First-principles data

DFT-r2SCAN gives C on O's site next to interstitial Cu in monoclinic HfO2 in P21/c (in its lowest form at each charge) (remark: not checked against measurements) a lowest diagonal component of the elastic dipole tensor in its principal axes, for charge state -1 and a Fermi level at the valence band edge (positive if it swells the crystal) of 12.0 eV, an intermediate principal double-force moment of the defect (elastic dipole, positive = expansive), charge -1, Fermi level at the top of the valence band of 13.9 eV and a maximum principal elastic dipole, charge -1, EF − E_VBM = 0 (positive for expansion) of 22.0 eV.

DFT-r2SCAN predicts that C on B's site next to a vacancy of B in BN in F-43m (in its lowest form at each charge) (remark: not checked against measurements) has a lowest diagonal component of the elastic dipole tensor in its principal axes, for charge state -1 and a Fermi level at the valence band edge (positive if it swells the crystal) of -5.4 eV, an intermediate principal double-force moment of the defect (elastic dipole, positive = expansive), charge -1, Fermi level at the top of the valence band of 3.0 eV and a maximum principal elastic dipole, charge -1, EF − E_VBM = 0 (positive for expansion) of 4.8 eV.

DFT-r2SCAN gives an oxygen–zirconium divacancy in baddeleyite (O₂Zr) (in its lowest form at each charge) (remark: the supercell may bias an open shell's anisotropy; not checked against measurements) a lowest diagonal component of the elastic dipole tensor in its principal axes, for charge state -3 and a Fermi level at the valence band edge (positive if it swells the crystal) of 1.7 eV, an intermediate principal double-force moment of the defect (elastic dipole, positive = expansive), charge -3, Fermi level at the top of the valence band of 4.1 eV and a maximum principal elastic dipole, charge -3, EF − E_VBM = 0 (positive for expansion) of 16.0 eV.

DFT-PBEsol gives the Cr–vacancy pair in fcc Ir (in the lowest form on its migration path) (remark: a rival form or path lies close; this method missed its lab check) a lowest principal value of the force dipole tensor (positive when it dilates the crystal) of -19.2 eV, a second-largest principal component of the elastic dipole tensor (positive if the defect expands the lattice) of -19.2 eV and a largest eigenvalue of the defect force-dipole tensor (positive when the defect expands the lattice) of -18.6 eV.

DD-r2SCAN gives a complex of a B substitutional on Ga and the Li interstitial in wurtzite GaN in P6₃mc (in its lowest form at each charge) (remark: not checked against measurements) a lowest diagonal component of the elastic dipole tensor in its principal axes, for charge state +1 and a Fermi level at the valence band edge (positive if it swells the crystal) of -13.2 eV, an intermediate principal double-force moment of the defect (elastic dipole, positive = expansive), charge +1, Fermi level at the top of the valence band of -9.0 eV and a maximum principal elastic dipole, charge +1, EF − E_VBM = 0 (positive for expansion) of -8.7 eV.

DFT-PBEsol predicts that the Au interstitial in zinc-blende Si₀.₅Ge₀.₅ (an ordered alloy, in the lowest form on its migration path) (remark: a rival form or path lies close; not checked against measurements) has a lowest diagonal component of the elastic dipole tensor in its principal axes, for charge state +1 and a Fermi level at the valence band edge (positive if it swells the crystal) of 8.1 eV, an intermediate principal double-force moment of the defect (elastic dipole, positive = expansive), charge +1, Fermi level at the top of the valence band of 11.1 eV and a maximum principal elastic dipole, charge +1, EF − E_VBM = 0 (positive for expansion) of 11.1 eV.

DFT-HSE06 predicts that a native Si interstitial in c-Si (in its lowest form at each charge) has a lowest diagonal component of the elastic dipole tensor in its principal axes, for charge state -1 and a Fermi level at the valence band edge (positive if it swells the crystal) of 0.4 eV, an intermediate principal double-force moment of the defect (elastic dipole, positive = expansive), charge -1, Fermi level at the top of the valence band of 8.2 eV and a maximum principal elastic dipole, charge -1, EF − E_VBM = 0 (positive for expansion) of 11.4 eV.

RPBE predicts that the Nb–vacancy pair in hcp Co in P6₃/mmc (in the lowest form on its migration path) (remark: a rival form or path lies close; this method missed its lab check) has a lowest principal value of the force dipole tensor (positive when it dilates the crystal) of -0.1 eV, a second-largest principal component of the elastic dipole tensor (positive if the defect expands the lattice) of 1.9 eV and a largest eigenvalue of the defect force-dipole tensor (positive when the defect expands the lattice) of 6.0 eV.

DFT-HSE06 predicts that interstitial Ni in wurtzite AlN in P63mc (in the lowest form on its migration path) (remark: the supercell may bias an open shell's anisotropy; not checked against measurements) has a lowest diagonal component of the elastic dipole tensor in its principal axes, for charge state +2 and a Fermi level at the valence band edge (positive if it swells the crystal) of 6.0 eV, an intermediate principal double-force moment of the defect (elastic dipole, positive = expansive), charge +2, Fermi level at the top of the valence band of 6.0 eV and a maximum principal elastic dipole, charge +2, EF − E_VBM = 0 (positive for expansion) of 17.6 eV.

DD-r2SCAN gives Rh on Si's site in β-Si3N4 in P63/m (in its lowest form at each charge) (remark: the supercell may bias an open shell's anisotropy; not checked against measurements) a lowest diagonal component of the elastic dipole tensor in its principal axes, for charge state -1 and a Fermi level at the valence band edge (positive if it swells the crystal) of 4.2 eV, an intermediate principal double-force moment of the defect (elastic dipole, positive = expansive), charge -1, Fermi level at the top of the valence band of 18.5 eV and a maximum principal elastic dipole, charge -1, EF − E_VBM = 0 (positive for expansion) of 22.1 eV.

DFT-r2SCAN predicts that a complex of the Ge vacancy and the H interstitial in tetragonal GeO₂ (in its lowest form at each charge) (remark: not checked against measurements) has a lowest diagonal component of the elastic dipole tensor in its principal axes, for charge state -3 and a Fermi level at the valence band edge (positive if it swells the crystal) of 3.8 eV, an intermediate principal double-force moment of the defect (elastic dipole, positive = expansive), charge -3, Fermi level at the top of the valence band of 11.7 eV and a maximum principal elastic dipole, charge -3, EF − E_VBM = 0 (positive for expansion) of 14.0 eV.

DFT-HSE06 predicts that S on O's site in alpha-quartz SiO2 in P3221 (in its lowest form at each charge) (remark: the supercell may bias an open shell's anisotropy; not checked against measurements) has a lowest diagonal component of the elastic dipole tensor in its principal axes, for charge state +1 and a Fermi level at the valence band edge (positive if it swells the crystal) of -0.7 eV, an intermediate principal double-force moment of the defect (elastic dipole, positive = expansive), charge +1, Fermi level at the top of the valence band of 1.0 eV and a maximum principal elastic dipole, charge +1, EF − E_VBM = 0 (positive for expansion) of 6.4 eV.

DFT-HSE06 predicts that a complex of a N substitutional on O and the O vacancy in monoclinic Ga₂O₃ (in the lowest form on its migration path) (remark: a rival form or path lies close; not checked against measurements) has a lowest diagonal component of the elastic dipole tensor in its principal axes, for charge state -1 and a Fermi level at the valence band edge (positive if it swells the crystal) of -6.6 eV, an intermediate principal double-force moment of the defect (elastic dipole, positive = expansive), charge -1, Fermi level at the top of the valence band of 2.2 eV and a maximum principal elastic dipole, charge -1, EF − E_VBM = 0 (positive for expansion) of 5.6 eV.

RPBE gives a Zn substitutional on Ta in WC-type NTa (remark: not checked against measurements) a lowest principal value of the force dipole tensor (positive when it dilates the crystal) of -4.1 eV, a second-largest principal component of the elastic dipole tensor (positive if the defect expands the lattice) of 2.1 eV and a largest eigenvalue of the defect force-dipole tensor (positive when the defect expands the lattice) of 2.1 eV.

DFT-HSE06 gives a native In interstitial in InGaZnO₄ (indium gallium zinc oxide) in P2/m (with its cations ordered, in its lowest form at each charge) (remark: not checked against measurements) a lowest diagonal component of the elastic dipole tensor in its principal axes, for charge state +3 and a Fermi level at the valence band edge (positive if it swells the crystal) of 14.4 eV, an intermediate principal double-force moment of the defect (elastic dipole, positive = expansive), charge +3, Fermi level at the top of the valence band of 24.2 eV and a maximum principal elastic dipole, charge +3, EF − E_VBM = 0 (positive for expansion) of 47.9 eV.

DFT-r2SCAN gives interstitial B in zinc-blende AlAs in F-43m (in the lowest form on its migration path) (remark: a rival form or path lies close; not checked against measurements) a lowest diagonal component of the elastic dipole tensor in its principal axes, for charge state +1 and a Fermi level at the valence band edge (positive if it swells the crystal) of 6.3 eV, an intermediate principal double-force moment of the defect (elastic dipole, positive = expansive), charge +1, Fermi level at the top of the valence band of 6.3 eV and a maximum principal elastic dipole, charge +1, EF − E_VBM = 0 (positive for expansion) of 15.0 eV.

DD-r2SCAN predicts that a complex of an Al substitutional on Zr and a N substitutional on O in ordered Hf₀.₅Zr₀.₅O₂ in Pc (an ordered alloy, in its lowest form at each charge) (remark: the supercell may bias an open shell's anisotropy; not checked against measurements) has a lowest diagonal component of the elastic dipole tensor in its principal axes, for charge state +1 and a Fermi level at the valence band edge (positive if it swells the crystal) of -0.5 eV, an intermediate principal double-force moment of the defect (elastic dipole, positive = expansive), charge +1, Fermi level at the top of the valence band of 0.9 eV and a maximum principal elastic dipole, charge +1, EF − E_VBM = 0 (positive for expansion) of 3.6 eV.

DD-r2SCAN predicts that a complex of a N substitutional on C and the H interstitial in beta-CSi (in its lowest form at each charge) (remark: the pair may not be bound; not checked against measurements) has a lowest diagonal component of the elastic dipole tensor in its principal axes, for charge state +2 and a Fermi level at the valence band edge (positive if it swells the crystal) of -4.7 eV, an intermediate principal double-force moment of the defect (elastic dipole, positive = expansive), charge +2, Fermi level at the top of the valence band of 0.1 eV and a maximum principal elastic dipole, charge +2, EF − E_VBM = 0 (positive for expansion) of 2.2 eV.

DFT-HSE06 gives a complex of a Ti substitutional on La and the La vacancy in hexagonal La₂O₃ (in the lowest form on its migration path) (remark: not checked against measurements) a lowest diagonal component of the elastic dipole tensor in its principal axes, for charge state -2 and a Fermi level at the valence band edge (positive if it swells the crystal) of -4.4 eV, an intermediate principal double-force moment of the defect (elastic dipole, positive = expansive), charge -2, Fermi level at the top of the valence band of -1.2 eV and a maximum principal elastic dipole, charge -2, EF − E_VBM = 0 (positive for expansion) of 3.5 eV.

DFT-HSE06 gives a complex of a Si substitutional on Al and the O vacancy in alpha-Al₂O₃ (in its lowest form at each charge) (remark: the supercell may bias an open shell's anisotropy; not checked against measurements) a lowest diagonal component of the elastic dipole tensor in its principal axes, for charge state -2 and a Fermi level at the valence band edge (positive if it swells the crystal) of 4.2 eV, an intermediate principal double-force moment of the defect (elastic dipole, positive = expansive), charge -2, Fermi level at the top of the valence band of 21.1 eV and a maximum principal elastic dipole, charge -2, EF − E_VBM = 0 (positive for expansion) of 37.5 eV.

DD-r2SCAN gives an Al substitutional on In in bixbyite In₂O₃ in Ia3̄ (in its lowest form at each charge) (remark: the supercell may bias an open shell's anisotropy; not checked against measurements) a lowest diagonal component of the elastic dipole tensor in its principal axes, for charge state +1 and a Fermi level at the valence band edge (positive if it swells the crystal) of -12.9 eV, an intermediate principal double-force moment of the defect (elastic dipole, positive = expansive), charge +1, Fermi level at the top of the valence band of -9.7 eV and a maximum principal elastic dipole, charge +1, EF − E_VBM = 0 (positive for expansion) of -9.4 eV.

DFT-r2SCAN gives an Al substitutional on Si in C54 Si₂Ti in Fddd (remark: not checked against measurements) a lowest principal value of the force dipole tensor (positive when it dilates the crystal) of 2.1 eV, a second-largest principal component of the elastic dipole tensor (positive if the defect expands the lattice) of 3.3 eV and a largest eigenvalue of the defect force-dipole tensor (positive when the defect expands the lattice) of 5.3 eV.

DFT-HSE06 gives interstitial N in anatase TiO2 in I41/amd (in the lowest form on its migration path) (remark: not checked against measurements) a lowest diagonal component of the elastic dipole tensor in its principal axes, for charge state +3 and a Fermi level at the valence band edge (positive if it swells the crystal) of 15.8 eV, an intermediate principal double-force moment of the defect (elastic dipole, positive = expansive), charge +3, Fermi level at the top of the valence band of 18.4 eV and a maximum principal elastic dipole, charge +3, EF − E_VBM = 0 (positive for expansion) of 21.1 eV.

DFT-r2SCAN gives the Ga–vacancy pair in face-centered cubic Rh (in the lowest form on its migration path) (remark: the same calculation in PBEsol missed its lab check) a lowest principal value of the force dipole tensor (positive when it dilates the crystal) of -8.2 eV, a second-largest principal component of the elastic dipole tensor (positive if the defect expands the lattice) of -8.0 eV and a largest eigenvalue of the defect force-dipole tensor (positive when the defect expands the lattice) of -7.8 eV.